1. clinopyroxene FeNaGe2O6, (001)-oriented surface, 7.9 Å film: WC (remark: not the ground state) largest on-site spin moment 3.961 Bohr magnetons
2. V2MgO5 in Cmcm: rev-vdW-DF2+U+SOC largest on-site spin moment 1.033 Bohr magnetons, largest absolute orbital contribution to an atom's magnetic moment 0.013 Bohr magnetons